Relaxed structures from a DFT study of Bi on Se's site in Ge4SeS3 (P-1)

They can include metastable forms and reference structures, such as a clean host or a free molecule. Learned potentials proposed many of the starting structures, and made any amorphous part.

A periodic cell (BiGe32S24Se7, charge +1), relaxed in HSE06:
64
Lattice="2.3529 -11.3034 -0.0003 -11.5463 -0.0593 -0.0006 -3.515 2.8268 -10.6645" pbc="T T T"
Ge -1.319 -7.228 -9.927
Ge -6.873 -7.417 -9.356
Ge -10.278 -4.607 -9.381
Ge -4.538 -4.599 -9.38
Ge -8.041 -1.774 -9.412
Ge -5.722 0.993 -9.396
Ge -2.223 -1.775 -9.342
S -3.553 -7.849 -9.242
S -12.733 -4.945 -9.223
Ge -11.448 0.999 -9.249
S -8.095 0.636 -9.053
S -6.911 -5.015 -9.034
S -10.402 -2.206 -9.05
S -4.6 -2.21 -9.036
S -13.827 0.576 -8.957
S -9.252 -7.89 -8.917
Bi -0.552 -7.766 -7.204
S -3.936 -5.061 -7.028
S -9.756 -4.964 -6.996
S -5.227 0.62 -7.029
Se -6.238 -7.801 -6.88
Ge -3.719 -7.42 -6.912
Ge -1.587 -4.757 -6.881
Se -7.537 -2.135 -6.919
S -10.902 0.593 -6.933
Se -1.709 -2.223 -6.847
Ge -7.409 -4.632 -6.668
Ge -10.747 -1.823 -6.664
Ge -5.056 -1.747 -6.679
Ge -8.517 0.962 -6.675
Ge -2.871 0.832 -6.605
Ge -9.458 -7.305 -6.539
Ge -9.905 -9.554 -3.956
Ge -4.171 -9.523 -3.954
Ge -7.694 -6.746 -3.871
Ge -11.077 -3.867 -3.924
Ge -5.291 -3.873 -3.91
Ge -8.839 -1.142 -3.949
Ge -3.088 -1.13 -3.933
Ge -1.986 -6.685 -3.844
S -1.806 -9.103 -3.658
Se -10.979 -6.406 -3.735
Se -5.166 -6.397 -3.689
Se -12.118 -0.767 -3.717
Se -6.338 -0.737 -3.714
S -7.569 -9.16 -3.593
S -8.71 -3.53 -3.612
S -2.922 -3.522 -3.587
S -4.643 -9.187 -1.576
S 1.074 -9.093 -1.588
S -5.788 -3.532 -1.558
S -9.244 -0.701 -1.578
S -3.486 -0.66 -1.576
S -8.101 -6.332 -1.523
S -2.306 -6.318 -1.501
S -0.006 -3.487 -1.545
Ge -7.003 -9.611 -1.286
Ge -1.326 -9.555 -1.311
Ge -8.179 -3.91 -1.253
Ge -11.596 -1.144 -1.263
Ge -4.695 -6.762 -1.209
Ge -10.49 -6.716 -1.244
Ge -2.403 -3.888 -1.249
Ge -5.85 -1.116 -1.219

A periodic cell (BiGe32S24Se7, net moment 1 μB), relaxed in HSE06:
64
Lattice="2.3529 -11.3034 -0.0003 -11.5463 -0.0593 -0.0006 -3.515 2.8268 -10.6645" pbc="T T T"
Ge -1.177 -7.336 -9.648
Ge -6.841 -7.439 -9.416
Ge -10.268 -4.626 -9.398
Ge -4.504 -4.617 -9.397
Ge -8.051 -1.771 -9.448
Ge -2.236 -1.757 -9.414
Ge -5.73 1.012 -9.417
Ge -11.485 1.017 -9.335
S -3.5 -7.851 -9.208
S -12.686 -4.997 -9.197
S -6.881 -5.021 -9.086
S -10.406 -2.214 -9.087
S -4.605 -2.218 -9.084
S -8.113 0.642 -9.093
S -9.206 -7.868 -9.032
S -13.869 0.588 -9.034
S -3.919 -5.066 -7.054
S -5.234 0.608 -7.059
S -9.72 -4.997 -7.035
Se -7.535 -2.144 -6.963
S -10.941 0.614 -7.007
Se -6.301 -7.794 -6.931
Bi -0.586 -7.747 -6.942
Ge -3.761 -7.449 -6.854
Se -1.736 -2.162 -6.927
Ge -1.566 -4.7 -6.838
Ge -9.422 -7.362 -6.657
Ge -7.38 -4.645 -6.73
Ge -10.787 -1.791 -6.714
Ge -5.053 -1.753 -6.732
Ge -2.869 0.823 -6.67
Ge -8.564 0.984 -6.721
Ge -9.918 -9.543 -3.991
Ge -4.146 -9.521 -3.977
Ge -11.084 -3.881 -3.96
Ge -5.285 -3.877 -3.96
Ge -8.855 -1.128 -3.966
Ge -3.08 -1.127 -3.975
Ge -7.681 -6.76 -3.94
Ge -1.927 -6.734 -3.92
S -1.78 -9.144 -3.662
Se -10.949 -6.41 -3.744
Se -5.156 -6.398 -3.737
S -8.716 -3.519 -3.652
Se -12.119 -0.765 -3.745
Se -6.346 -0.74 -3.743
S -7.561 -9.162 -3.643
S -2.919 -3.525 -3.639
S -4.628 -9.183 -1.612
S 1.127 -9.127 -1.635
S -8.077 -6.335 -1.58
S -2.291 -6.328 -1.564
S -5.788 -3.53 -1.604
S -0.008 -3.495 -1.592
S -9.258 -0.687 -1.6
S -3.473 -0.677 -1.606
Ge -7.012 -9.585 -1.308
Ge -1.25 -9.561 -1.317
Ge -10.455 -6.769 -1.255
Ge -4.669 -6.767 -1.255
Ge -8.177 -3.921 -1.302
Ge -2.393 -3.906 -1.297
Ge -11.619 -1.132 -1.263
Ge -5.838 -1.115 -1.255

A periodic cell (BiGe32S24Se7, charge -1), relaxed in HSE06:
64
Lattice="2.3529 -11.3034 -0.0003 -11.5463 -0.0593 -0.0006 -3.515 2.8268 -10.6645" pbc="T T T"
Ge -1.078 -7.416 -9.457
Ge -6.833 -7.449 -9.415
Ge -10.276 -4.631 -9.383
Ge -4.488 -4.629 -9.376
Ge -8.057 -1.761 -9.438
Ge -2.243 -1.757 -9.436
Ge -11.506 1.024 -9.367
Ge -5.74 1.032 -9.392
S -3.475 -7.855 -9.167
S -12.657 -5.03 -9.153
S -9.201 -7.862 -9.095
S -6.874 -5.021 -9.088
S -10.409 -2.21 -9.082
S -4.607 -2.222 -9.084
S -13.891 0.586 -9.075
S -8.133 0.651 -9.081
S -3.913 -5.069 -7.042
S -9.709 -5.02 -7.037
Se -7.532 -2.149 -6.962
Se -1.749 -2.14 -6.955
S -10.979 0.631 -7.026
S -5.227 0.605 -7.044
Se -6.351 -7.78 -6.927
Ge -3.787 -7.472 -6.806
Ge -1.555 -4.677 -6.791
Bi -0.627 -7.726 -6.735
Ge -9.453 -7.413 -6.72
Ge -7.378 -4.658 -6.74
Ge -10.814 -1.771 -6.721
Ge -5.045 -1.75 -6.737
Ge -2.847 0.85 -6.703
Ge -8.606 1.006 -6.716
Ge -9.935 -9.531 -3.98
Ge -7.692 -6.759 -3.967
Ge -1.867 -6.788 -4.015
Ge -5.291 -3.872 -3.958
Ge -3.089 -1.112 -3.969
Ge -4.129 -9.513 -3.944
Ge -11.1 -3.88 -3.943
Ge -8.876 -1.109 -3.944
S -7.568 -9.157 -3.65
Se -10.931 -6.395 -3.694
Se -5.176 -6.386 -3.725
Se -12.132 -0.753 -3.724
Se -6.364 -0.737 -3.725
S -1.765 -9.185 -3.605
S -8.727 -3.502 -3.649
S -2.932 -3.512 -3.638
S -4.628 -9.168 -1.593
S 1.147 -9.131 -1.62
S -8.084 -6.321 -1.592
S -2.295 -6.327 -1.582
S -5.796 -3.523 -1.597
S -0.014 -3.496 -1.589
S -9.279 -0.664 -1.581
S -3.481 -0.679 -1.589
Ge -7.027 -9.552 -1.293
Ge -1.223 -9.56 -1.267
Ge -8.186 -3.918 -1.304
Ge -2.397 -3.928 -1.292
Ge -10.451 -6.777 -1.209
Ge -4.648 -6.753 -1.246
Ge -11.639 -1.116 -1.215
Ge -5.839 -1.11 -1.24

A periodic cell (BiGe32S24Se7, charge +1, net moment 2 μB), relaxed in HSE06:
64
Lattice="2.3529 -11.3034 -0.0003 -11.5463 -0.0593 -0.0006 -3.515 2.8268 -10.6645" pbc="T T T"
Ge -1.192 -7.373 -9.614
Ge -6.854 -7.427 -9.418
Ge -10.277 -4.64 -9.386
Ge -4.548 -4.612 -9.424
Ge -8.049 -1.778 -9.437
Ge -2.265 -1.79 -9.447
Ge -5.731 0.999 -9.425
Ge -11.441 1.012 -9.335
S -3.499 -7.871 -9.181
S -12.703 -5.012 -9.182
S -6.91 -5.015 -9.079
S -10.407 -2.228 -9.071
S -4.632 -2.211 -9.088
S -13.855 0.57 -9.084
S -8.1 0.64 -9.075
S -9.214 -7.879 -9.019
S -3.971 -5.051 -7.059
S -9.715 -5.025 -7.015
S -10.927 0.6 -7.001
S -5.189 0.57 -7.042
Se -6.312 -7.795 -6.924
Se -7.535 -2.148 -6.947
Se -1.757 -2.132 -6.927
Bi -0.565 -7.659 -6.809
Ge -3.794 -7.439 -6.817
Ge -1.649 -4.665 -6.845
Ge -2.885 0.861 -6.802
Ge -7.375 -4.651 -6.71
Ge -10.777 -1.801 -6.706
Ge -5.045 -1.817 -6.723
Ge -8.556 0.981 -6.701
Ge -9.362 -7.375 -6.642
Ge -4.152 -9.51 -3.956
Ge -5.31 -3.861 -3.954
Ge -8.847 -1.148 -3.966
Ge -3.073 -1.086 -3.972
Ge -9.902 -9.534 -3.942
Ge -7.677 -6.767 -3.907
Ge -1.939 -6.702 -3.863
Ge -11.071 -3.891 -3.942
Se -10.956 -6.414 -3.694
Se -5.156 -6.385 -3.73
S -2.942 -3.481 -3.662
Se -12.116 -0.761 -3.733
Se -6.344 -0.732 -3.735
S -7.542 -9.171 -3.615
S -1.785 -9.11 -3.637
S -8.705 -3.538 -3.639
S -4.639 -9.177 -1.594
S 1.14 -9.14 -1.583
S -5.785 -3.522 -1.592
S -0.02 -3.481 -1.576
S -9.247 -0.71 -1.599
S -3.483 -0.655 -1.62
S -8.061 -6.346 -1.55
S -2.318 -6.29 -1.525
Ge -7.005 -9.611 -1.292
Ge -1.246 -9.553 -1.302
Ge -8.17 -3.925 -1.288
Ge -2.419 -3.864 -1.307
Ge -11.608 -1.132 -1.266
Ge -5.848 -1.106 -1.255
Ge -10.435 -6.779 -1.219
Ge -4.697 -6.752 -1.242

A periodic cell (BiGe32S24Se7, charge +3), relaxed in HSE06:
64
Lattice="2.3529 -11.3034 -0.0003 -11.5463 -0.0593 -0.0006 -3.515 2.8268 -10.6645" pbc="T T T"
Ge -12.765 -7.29 -10.22
Ge -6.868 -7.396 -9.508
Ge -4.568 -4.655 -9.355
Ge -10.33 -4.602 -9.385
Ge -2.227 -1.845 -9.403
Ge -8.02 -1.711 -9.4
Ge -11.418 0.944 -9.404
Ge -5.532 0.952 -9.287
S -9.226 -7.889 -9.231
S -6.974 -4.969 -9.157
S -12.722 -5.013 -9.082
S -10.394 -2.198 -9.075
S -4.612 -2.249 -9.105
S -13.824 0.555 -9.097
S -7.987 0.709 -9.043
S -2.958 -7.956 -8.721
S -9.725 -5.09 -7.048
S -10.907 0.575 -7.041
Bi -0.973 -7.817 -6.898
Se -6.633 -7.745 -6.909
Ge -9.528 -7.433 -6.934
S -4.117 -4.89 -6.884
Se -7.516 -2.135 -6.931
Se -1.768 -2.091 -6.858
S -5.035 0.455 -6.949
Ge -7.386 -4.64 -6.77
Ge -2.71 0.68 -6.774
Ge -1.755 -4.671 -6.727
Ge -5.002 -1.94 -6.73
Ge -10.752 -1.811 -6.711
Ge -8.577 1.012 -6.707
Ge -4.292 -7.13 -6.024
Ge -9.832 -9.593 -3.97
Ge -7.789 -6.777 -3.964
Ge -11.088 -3.887 -3.978
Ge -5.298 -3.774 -3.982
Ge -8.836 -1.123 -4
Ge -4.088 -9.521 -3.924
Ge -3.063 -1.08 -3.945
Ge -1.996 -6.668 -3.779
Se -11.015 -6.44 -3.779
Se -12.079 -0.794 -3.754
S -7.504 -9.183 -3.674
S -1.741 -9.087 -3.659
Se -5.253 -6.335 -3.708
S -8.718 -3.524 -3.691
Se -6.322 -0.716 -3.74
S -2.933 -3.462 -3.613
S -4.522 -9.198 -1.565
S 1.125 -9.115 -1.553
S -8.115 -6.318 -1.623
S -5.798 -3.511 -1.627
S 0.005 -3.507 -1.595
S -9.207 -0.707 -1.63
S -3.461 -0.63 -1.6
Ge -6.924 -9.596 -1.36
S -2.282 -6.293 -1.444
Ge -1.296 -9.557 -1.337
Ge -10.47 -6.69 -1.273
Ge -8.191 -3.885 -1.347
Ge -2.403 -3.844 -1.252
Ge -11.549 -1.176 -1.317
Ge -5.83 -1.11 -1.255
Ge -4.603 -6.808 -1.075

A periodic cell (BiGe32S24Se7, charge +3, net moment 2 μB), relaxed in DD-RSH-CAM:
64
Lattice="2.3529 -11.3034 -0.0003 -11.5463 -0.0593 -0.0006 -3.515 2.8268 -10.6645" pbc="T T T"
Ge -12.751 -7.217 -10.192
Ge -6.921 -7.385 -9.537
Ge -10.324 -4.573 -9.407
Ge -4.572 -4.626 -9.404
Ge -2.245 -1.794 -9.449
Ge -7.999 -1.712 -9.398
Ge -11.429 0.964 -9.385
Ge -5.496 0.95 -9.261
S -9.28 -7.882 -9.195
S -6.987 -4.962 -9.167
S -12.741 -4.914 -9.203
S -10.381 -2.179 -9.077
S -4.623 -2.224 -9.094
S -13.831 0.585 -9.078
S -7.956 0.696 -9.041
S -2.923 -7.958 -8.684
S -9.765 -5.064 -7.051
Se -6.584 -7.751 -6.956
S -4.086 -4.916 -6.968
S -10.898 0.598 -7.024
Ge -9.592 -7.412 -6.889
Se -7.512 -2.138 -6.922
Se -1.763 -2.106 -6.906
S -5.019 0.439 -6.918
Bi -1.018 -7.803 -6.765
Ge -1.714 -4.675 -6.836
Ge -7.417 -4.647 -6.754
Ge -4.986 -1.953 -6.7
Ge -10.754 -1.796 -6.709
Ge -2.694 0.699 -6.736
Ge -8.55 1.019 -6.707
Ge -4.269 -7.155 -6.087
Ge -9.833 -9.596 -3.984
Ge -7.766 -6.789 -3.99
Ge -11.096 -3.873 -3.989
Ge -5.302 -3.806 -3.978
Ge -8.83 -1.136 -4.014
Ge -4.111 -9.543 -3.926
Ge -3.06 -1.106 -3.948
Ge -2.01 -6.693 -3.754
Se -11.029 -6.437 -3.781
Se -12.081 -0.796 -3.758
S -7.505 -9.189 -3.672
Se -5.229 -6.362 -3.725
S -8.719 -3.534 -3.691
Se -6.316 -0.741 -3.728
S -1.753 -9.111 -3.627
S -2.929 -3.497 -3.631
S -8.107 -6.323 -1.649
S -5.784 -3.53 -1.616
S 0 -3.492 -1.592
S -9.212 -0.716 -1.633
S -3.451 -0.664 -1.588
S -4.543 -9.215 -1.549
S 1.116 -9.119 -1.546
S -2.271 -6.297 -1.424
Ge -6.934 -9.616 -1.349
Ge -1.302 -9.592 -1.31
Ge -10.465 -6.688 -1.274
Ge -8.184 -3.895 -1.343
Ge -2.408 -3.834 -1.255
Ge -11.557 -1.159 -1.305
Ge -5.824 -1.131 -1.237
Ge -4.598 -6.822 -1.016

A periodic cell (BiGe32S24Se7, charge +2, net moment 1 μB), relaxed in DD-RSH-CAM:
64
Lattice="2.3529 -11.3034 -0.0003 -11.5463 -0.0593 -0.0006 -3.515 2.8268 -10.6645" pbc="T T T"
Ge -1.323 -7.362 -10.115
Ge -6.834 -7.409 -9.434
Ge -4.494 -4.553 -9.39
Ge -8.077 -1.797 -9.42
Ge -2.274 -1.814 -9.414
Ge -11.428 0.998 -9.391
Ge -5.788 1.05 -9.445
Ge -10.158 -4.776 -9.296
S -3.57 -7.83 -9.199
S -13.857 0.567 -9.231
S -9.235 -7.879 -9.052
S -6.856 -4.992 -9.083
S -10.423 -2.333 -9.059
S -4.654 -2.151 -9.115
S -8.15 0.634 -9.1
S -12.477 -5.426 -8.784
S -5.181 0.683 -7.093
S -9.521 -5.08 -6.958
S -4.074 -4.956 -6.975
S -10.934 0.58 -7.032
Ge -2.872 1.127 -7.001
Se -6.363 -7.778 -6.919
Bi -0.59 -7.276 -6.886
Se -7.526 -2.126 -6.936
Se -1.816 -1.938 -6.871
Ge -3.796 -7.354 -6.83
Ge -9.298 -7.432 -6.686
Ge -7.197 -4.627 -6.692
Ge -10.793 -1.816 -6.712
Ge -5.033 -1.702 -6.745
Ge -8.573 0.973 -6.726
Ge -1.961 -4.342 -6.058
Ge -9.839 -9.62 -3.96
Ge -4.16 -9.53 -3.974
Ge -11.017 -3.975 -3.977
Ge -5.398 -3.886 -3.993
Ge -8.835 -1.194 -4.003
Ge -3.082 -1.031 -4.018
Ge -7.679 -6.832 -3.903
Ge -1.981 -6.71 -3.79
Se -12.09 -0.826 -3.761
Se -6.332 -0.754 -3.765
S -1.782 -9.102 -3.666
Se -10.978 -6.502 -3.725
Se -5.168 -6.41 -3.729
S -8.666 -3.6 -3.656
S -2.973 -3.479 -3.749
S -7.501 -9.239 -3.629
S -4.607 -9.205 -1.588
S 0.027 -3.603 -1.61
S -5.765 -3.546 -1.612
S -9.21 -0.775 -1.618
S -3.483 -0.674 -1.636
S 1.137 -9.147 -1.538
S -8.063 -6.404 -1.545
S -2.315 -6.325 -1.461
Ge -6.959 -9.676 -1.309
Ge -1.311 -9.588 -1.305
Ge -8.143 -3.968 -1.287
Ge -2.359 -3.913 -1.286
Ge -11.565 -1.253 -1.301
Ge -5.854 -1.129 -1.269
Ge -4.725 -6.775 -1.212
Ge -10.442 -6.746 -1.238

A periodic cell (BiGe32S24Se7, charge +1), relaxed in DD-RSH-CAM:
64
Lattice="2.3529 -11.3034 -0.0003 -11.5463 -0.0593 -0.0006 -3.515 2.8268 -10.6645" pbc="T T T"
Ge -1.316 -7.232 -9.941
Ge -6.872 -7.417 -9.369
Ge -10.278 -4.611 -9.386
Ge -4.536 -4.602 -9.385
Ge -8.044 -1.774 -9.422
Ge -2.223 -1.775 -9.351
Ge -5.719 0.99 -9.403
Ge -11.446 0.998 -9.256
S -3.553 -7.853 -9.244
S -12.735 -4.945 -9.226
S -10.405 -2.206 -9.053
S -8.096 0.638 -9.058
S -6.912 -5.013 -9.04
S -4.601 -2.212 -9.038
S -13.826 0.577 -8.964
S -9.248 -7.891 -8.924
Bi -0.56 -7.759 -7.204
S -3.936 -5.062 -7.025
S -9.755 -4.966 -6.995
S -5.227 0.619 -7.03
Se -6.244 -7.798 -6.883
Ge -3.719 -7.423 -6.909
Ge -1.586 -4.755 -6.877
Se -7.54 -2.134 -6.921
S -10.9 0.592 -6.933
Se -1.711 -2.216 -6.847
Ge -7.408 -4.634 -6.665
Ge -10.745 -1.825 -6.66
Ge -5.055 -1.749 -6.675
Ge -8.515 0.963 -6.672
Ge -2.868 0.828 -6.605
Ge -9.452 -7.31 -6.538
Ge -9.909 -9.552 -3.962
Ge -4.172 -9.521 -3.958
Ge -8.84 -1.141 -3.955
Ge -7.697 -6.743 -3.873
Ge -11.08 -3.866 -3.926
Ge -5.292 -3.872 -3.913
Ge -3.09 -1.128 -3.938
Ge -1.989 -6.682 -3.847
S -1.807 -9.102 -3.657
Se -10.977 -6.409 -3.735
Se -5.164 -6.399 -3.688
Se -12.116 -0.769 -3.715
Se -6.335 -0.738 -3.712
S -7.572 -9.158 -3.59
S -8.711 -3.529 -3.611
S -2.923 -3.521 -3.586
S -4.643 -9.189 -1.573
S 1.072 -9.092 -1.586
S -5.787 -3.533 -1.553
S -9.24 -0.701 -1.575
S -3.482 -0.659 -1.573
S -8.1 -6.332 -1.518
S -2.303 -6.317 -1.496
S -0.004 -3.49 -1.537
Ge -7.004 -9.611 -1.279
Ge -1.329 -9.553 -1.303
Ge -11.593 -1.145 -1.254
Ge -4.693 -6.762 -1.199
Ge -10.491 -6.713 -1.235
Ge -8.18 -3.908 -1.245
Ge -2.404 -3.887 -1.241
Ge -5.847 -1.116 -1.208

A periodic cell (BiGe32S24Se7, net moment 1 μB), relaxed in DD-RSH-CAM:
64
Lattice="2.3529 -11.3034 -0.0003 -11.5463 -0.0593 -0.0006 -3.515 2.8268 -10.6645" pbc="T T T"
Ge -1.177 -7.338 -9.666
Ge -8.054 -1.771 -9.458
Ge -6.843 -7.439 -9.427
Ge -10.268 -4.629 -9.404
Ge -4.502 -4.62 -9.403
Ge -2.236 -1.756 -9.424
Ge -5.728 1.009 -9.424
Ge -11.483 1.015 -9.343
S -3.503 -7.854 -9.211
S -12.688 -4.995 -9.202
S -6.882 -5.019 -9.091
S -10.409 -2.215 -9.089
S -4.607 -2.22 -9.087
S -8.115 0.644 -9.098
S -9.208 -7.869 -9.036
S -13.87 0.591 -9.041
S -3.918 -5.067 -7.052
S -5.234 0.606 -7.059
S -9.718 -4.999 -7.034
Se -7.538 -2.142 -6.965
S -10.94 0.614 -7.008
Se -6.304 -7.791 -6.933
Bi -0.592 -7.74 -6.942
Ge -3.758 -7.451 -6.852
Se -1.739 -2.157 -6.927
Ge -1.564 -4.7 -6.836
Ge -9.415 -7.365 -6.653
Ge -7.378 -4.645 -6.727
Ge -10.785 -1.793 -6.71
Ge -5.052 -1.755 -6.728
Ge -2.867 0.819 -6.67
Ge -8.561 0.984 -6.718
Ge -9.921 -9.541 -3.995
Ge -4.147 -9.52 -3.98
Ge -11.087 -3.88 -3.962
Ge -5.286 -3.875 -3.963
Ge -8.857 -1.127 -3.971
Ge -3.081 -1.125 -3.98
Ge -7.685 -6.758 -3.943
Ge -1.929 -6.732 -3.924
S -1.781 -9.144 -3.66
Se -10.947 -6.412 -3.743
Se -5.154 -6.4 -3.737
S -8.717 -3.519 -3.653
Se -12.115 -0.767 -3.744
Se -6.343 -0.742 -3.742
S -7.563 -9.161 -3.641
S -2.92 -3.524 -3.638
S -4.627 -9.185 -1.608
S 1.127 -9.127 -1.63
S -8.075 -6.335 -1.576
S -2.288 -6.328 -1.56
S -5.787 -3.531 -1.598
S -0.006 -3.497 -1.586
S -9.255 -0.687 -1.596
S -3.469 -0.677 -1.603
Ge -7.013 -9.585 -1.301
Ge -1.252 -9.559 -1.31
Ge -8.179 -3.919 -1.295
Ge -2.394 -3.905 -1.29
Ge -11.617 -1.132 -1.252
Ge -10.456 -6.767 -1.244
Ge -4.667 -6.767 -1.245
Ge -5.835 -1.115 -1.244

A periodic cell (BiGe32S24Se7, charge -1), relaxed in DD-RSH-CAM:
64
Lattice="2.3529 -11.3034 -0.0003 -11.5463 -0.0593 -0.0006 -3.515 2.8268 -10.6645" pbc="T T T"
Ge -1.084 -7.413 -9.475
Ge -6.834 -7.448 -9.425
Ge -10.275 -4.634 -9.389
Ge -4.486 -4.631 -9.382
Ge -8.059 -1.762 -9.449
Ge -2.245 -1.757 -9.447
Ge -11.505 1.022 -9.375
Ge -5.739 1.03 -9.399
S -3.479 -7.854 -9.172
S -12.66 -5.027 -9.159
S -9.204 -7.862 -9.098
S -6.875 -5.018 -9.094
S -10.412 -2.211 -9.085
S -4.609 -2.223 -9.088
S -13.893 0.589 -9.08
S -8.134 0.653 -9.086
S -3.913 -5.07 -7.04
S -9.706 -5.022 -7.036
Se -7.535 -2.147 -6.963
Se -1.752 -2.138 -6.956
S -10.979 0.631 -7.026
S -5.227 0.603 -7.044
Se -6.355 -7.776 -6.926
Ge -3.784 -7.473 -6.803
Ge -1.554 -4.678 -6.788
Bi -0.627 -7.724 -6.737
Ge -9.441 -7.414 -6.716
Ge -7.374 -4.657 -6.737
Ge -10.812 -1.773 -6.717
Ge -5.044 -1.753 -6.733
Ge -2.846 0.842 -6.701
Ge -8.604 1.006 -6.713
Ge -9.937 -9.53 -3.983
Ge -7.695 -6.757 -3.969
Ge -1.868 -6.786 -4.018
Ge -5.293 -3.87 -3.96
Ge -3.091 -1.11 -3.974
Ge -4.13 -9.512 -3.946
Ge -11.103 -3.879 -3.946
Ge -8.877 -1.109 -3.948
Se -10.929 -6.396 -3.691
Se -5.175 -6.388 -3.724
S -8.727 -3.502 -3.65
Se -12.128 -0.757 -3.724
Se -6.361 -0.74 -3.724
S -7.568 -9.157 -3.649
S -1.765 -9.186 -3.602
S -2.932 -3.511 -3.637
S -4.627 -9.17 -1.588
S 1.148 -9.131 -1.615
S -8.081 -6.321 -1.588
S -2.293 -6.327 -1.579
S -5.795 -3.524 -1.591
S -0.012 -3.497 -1.583
S -9.277 -0.663 -1.577
S -3.477 -0.68 -1.586
Ge -7.029 -9.55 -1.286
Ge -1.224 -9.558 -1.26
Ge -8.188 -3.916 -1.299
Ge -2.397 -3.926 -1.285
Ge -10.45 -6.775 -1.199
Ge -4.646 -6.753 -1.236
Ge -11.638 -1.116 -1.205
Ge -5.836 -1.11 -1.23

A periodic cell (BiGe32S24Se7, charge +1), relaxed in DD-RSH-CAM:
64
Lattice="2.3529 -11.3034 -0.0003 -11.5463 -0.0593 -0.0006 -3.515 2.8268 -10.6645" pbc="T T T"
Ge -1.188 -7.375 -9.632
Ge -2.266 -1.79 -9.456
Ge -6.855 -7.417 -9.424
Ge -10.28 -4.643 -9.391
Ge -4.543 -4.612 -9.43
Ge -8.052 -1.771 -9.447
Ge -5.73 0.998 -9.427
Ge -11.444 1.007 -9.34
S -3.501 -7.872 -9.185
S -12.704 -5.009 -9.187
S -6.909 -5.004 -9.083
S -10.409 -2.228 -9.075
S -4.637 -2.21 -9.091
S -13.857 0.571 -9.086
S -8.103 0.649 -9.078
S -9.213 -7.882 -9.026
S -3.97 -5.051 -7.057
S -9.71 -5.026 -7.014
Se -7.535 -2.157 -6.954
S -10.921 0.602 -7.002
S -5.184 0.57 -7.041
Se -6.313 -7.805 -6.929
Se -1.756 -2.127 -6.928
Bi -0.57 -7.66 -6.813
Ge -3.792 -7.439 -6.817
Ge -1.647 -4.661 -6.842
Ge -2.875 0.855 -6.788
Ge -7.368 -4.661 -6.702
Ge -10.774 -1.801 -6.704
Ge -5.043 -1.816 -6.72
Ge -8.548 0.97 -6.691
Ge -9.361 -7.377 -6.644
Ge -9.915 -9.526 -3.955
Ge -4.158 -9.501 -3.965
Ge -5.318 -3.85 -3.965
Ge -8.851 -1.151 -3.97
Ge -3.075 -1.087 -3.977
Ge -7.68 -6.77 -3.909
Ge -1.937 -6.706 -3.866
Ge -11.078 -3.885 -3.949
Se -10.952 -6.407 -3.692
Se -5.155 -6.374 -3.727
S -2.948 -3.485 -3.663
Se -12.114 -0.752 -3.725
Se -6.345 -0.724 -3.725
S -7.551 -9.176 -3.612
S -1.79 -9.117 -3.632
S -8.71 -3.542 -3.639
S -4.636 -9.186 -1.591
S 1.141 -9.148 -1.582
S -5.783 -3.53 -1.589
S -0.018 -3.491 -1.57
S -9.241 -0.705 -1.596
S -3.479 -0.65 -1.618
S -8.06 -6.342 -1.546
S -2.318 -6.287 -1.522
Ge -7.005 -9.605 -1.285
Ge -1.247 -9.547 -1.292
Ge -8.171 -3.92 -1.281
Ge -2.42 -3.86 -1.301
Ge -11.601 -1.141 -1.257
Ge -10.434 -6.784 -1.211
Ge -4.695 -6.758 -1.234
Ge -5.843 -1.113 -1.244

A periodic cell (BiGe32S24Se7, charge +3), relaxed in DD-RSH-CAM:
64
Lattice="2.3529 -11.3034 -0.0003 -11.5463 -0.0593 -0.0006 -3.515 2.8268 -10.6645" pbc="T T T"
Ge -12.766 -7.296 -10.216
Ge -6.872 -7.4 -9.522
Ge -4.563 -4.659 -9.357
Ge -10.334 -4.608 -9.391
Ge -2.225 -1.846 -9.419
Ge -8.022 -1.711 -9.409
Ge -11.416 0.941 -9.414
Ge -5.528 0.953 -9.29
S -9.23 -7.894 -9.234
S -6.973 -4.968 -9.164
S -12.728 -5.008 -9.094
S -10.396 -2.201 -9.077
S -4.612 -2.25 -9.107
S -13.82 0.55 -9.101
S -7.986 0.708 -9.051
S -2.97 -7.959 -8.724
S -9.725 -5.092 -7.047
S -10.906 0.575 -7.045
Bi -0.968 -7.813 -6.89
Se -6.631 -7.744 -6.918
Ge -9.528 -7.44 -6.928
S -4.111 -4.892 -6.879
Se -7.514 -2.133 -6.933
Se -1.766 -2.089 -6.868
S -5.028 0.456 -6.943
Ge -7.388 -4.644 -6.769
Ge -2.699 0.683 -6.77
Ge -1.747 -4.673 -6.723
Ge -4.998 -1.939 -6.731
Ge -10.752 -1.811 -6.708
Ge -8.576 1.014 -6.707
Ge -4.286 -7.138 -6.02
Ge -9.834 -9.592 -3.975
Ge -7.794 -6.776 -3.969
Ge -11.093 -3.888 -3.983
Ge -5.297 -3.774 -3.99
Ge -8.84 -1.12 -4.006
Ge -3.063 -1.078 -3.955
Ge -4.087 -9.516 -3.925
Ge -2.001 -6.666 -3.784
Se -11.017 -6.444 -3.78
S -7.505 -9.182 -3.671
S -1.741 -9.086 -3.657
Se -5.256 -6.334 -3.7
S -8.723 -3.522 -3.691
Se -12.078 -0.797 -3.749
Se -6.322 -0.714 -3.735
S -2.934 -3.459 -3.612
S -4.523 -9.2 -1.56
S 1.125 -9.113 -1.55
S -8.119 -6.313 -1.622
S -5.797 -3.508 -1.626
S 0.005 -3.511 -1.591
S -9.209 -0.709 -1.628
S -3.46 -0.624 -1.604
Ge -6.928 -9.596 -1.351
S -2.28 -6.289 -1.44
Ge -1.295 -9.551 -1.329
Ge -10.474 -6.687 -1.261
Ge -8.192 -3.88 -1.341
Ge -11.55 -1.179 -1.304
Ge -2.404 -3.842 -1.242
Ge -5.826 -1.107 -1.243
Ge -4.603 -6.806 -1.055
